Computed values

WC gives RbCu3TeSe in #156 a calculated smallest valence-to-conduction band gap at the same k-point of 1.487 eV. r²SCAN gives Ga2AlPAs2 in I-4m2 (+0.8% biaxial strain in the (001) plane) a V/N of 22 Å³/atom. LDA gives scheelite calcium tungstate a calculated smallest valence-to-conduction band gap at the same k-point of 3.928 eV. HSE06 predicts that Fe3RuPt4 in #139 (remark: not the ground state) has a formation energy per atom of -0.4 eV/atom. HSE12 gives V2In3 in #12 a V/N of 19 Å³/atom. PBEsol predicts that Zr4CuGaC2 in P-6m2 has a lowest zone-center optical phonon frequency (negative if imaginary) of 48.92 cm^-1. B3LYP+SOC gives Ag4TiS4 in #121 a calculated bandgap of 2.3 eV. PBEsol gives NaRhSe2 in #164 a Debye temperature from elastic constants of 277.9 K. PBEsol predicts that V5RuSi2 in P-4m2 has a formation energy per atom of -0.6 eV/atom. r²SCAN+D4 gives RbZn2BO3Cl2 in #155 an electron band mass of 0.49 m₀. r²SCAN+D3(BJ)-ATM gives MgBi2O6 in #162 (remark: doubtful) a static dielectric constant κ of 12. PBEsol+U gives Cu2InAlS4 in #121 (remark: without LO-TO splitting) a maximum zone-center phonon frequency (no LO-TO splitting) of 452 cm^-1. PBEsol gives CaCuAl in #139 (remark: without LO-TO splitting) a maximum zone-center phonon frequency (no LO-TO splitting) of 344 cm^-1. PET-OMAD-S (machine-learned potential) predicts that hcp palladium in #194 has a c44 of 28.78 GPa, a Poisson's ratio from the Hill-averaged bulk and shear moduli of 0.417, a polycrystalline P-wave velocity of 4.465 km s⁻¹, a polycrystalline shear wave velocity of 1.682 km s⁻¹ and a Debye temperature from elastic constants of 232.4 K. Experimentally, Pd (Fm-3m) has a Poisson's ratio of 0.39 (296 K, annealed). Experimentally, Pd (fcc, Fm-3m) has a longitudinal speed of sound of 4540 m/s (293 K), a transverse speed of sound of 1900 m/s and a Debye temperature of 275 K (298 K, calorimetric). HSE06 gives cubic titanium carbide (+1.5% uniaxial deformation along [001]) an average DOS within approximately ±0.2 eV of the Fermi level of 0.096 states/eV per atom, an E_strain of 3.249 meV atom⁻¹ and a σ (uniaxial, tension positive) of 6.939 GPa. r²SCAN gives MgLa2 in Cmcm (-1% biaxial strain in the (001) plane) a maximum distance from La to its first-shell neighbors of 4.188 Å and an εzz (z normal to the (001) plane) of 0.581 %. r²SCAN gives Pb3SnS2Se2 in #65 (P = 6 GPa) a lattice parameter a of 8.285 Å, a b of 11.73 Å, a lattice parameter c of 4.138 Å, a mass per unit volume of 7.947 g/cm3, an average nearest-neighbour interatomic distance of 2.910 Å and a min. Pb–1NN distance of 2.928 Å. r²SCAN predicts that Sc3Sn in #194 has a formation energy per atom of -0.5 eV/atom. PBEsol predicts that Pb2Zn5S5Te2 in #160 (at the lattice parameters of Cd2Zn5S5Te2) has a lowest zone-center optical phonon frequency (negative if imaginary) of -42.60 cm^-1. BLYP gives TiNi5 in #65 an average DOS within approximately ±0.2 eV of the Fermi level of 1.108 states/eV per atom. optB88-vdW gives Hf3TaN4 in P4/mmm a V/N of 11 Å³/atom. PET-OMat-S (machine-learned potential) predicts that L12 MnPt3 in #221 (+1.6% (110) biaxial strain, out-of-plane dimension fixed) (remark: without LO-TO splitting) has a maximum zone-center phonon frequency (no LO-TO splitting) of 184 cm^-1. r²SCAN+D3(BJ) gives SrTl2O2 in #166 (at the lattice parameters of CaTl2O2) an average nearest-neighbour interatomic distance of 2.498 Å and a mean distance d_avg of the 6 nearest atoms from the Sr site of 2.474 Å. r²SCAN gives calcium metaniobate (CaNb2O6) in #12 (+1% (001) biaxial strain, out-of-plane dimension fixed) an E_strain of 2.464 meV atom⁻¹ and a direction-averaged in-plane stress σip (positive for tension) of 2.804 GPa.